DFT results

formula; case; theory; remark; transition level below conduction band (+1/-1) [eV]; transition level above valence band (+1/-1) [eV]
O-site N dopant in amorphous InGaZnO (In/Ga/Zn = 1/2/1); original O-site coordination: Ga, Zn and In at 1.84, 1.92 and 2.10 Å, respectively; HISS; "a learned potential made the glass; not checked against measurements, and a related check on crystals missed; one site in one model; includes a lasting rearrangement of the glass"; 1.55; 2.22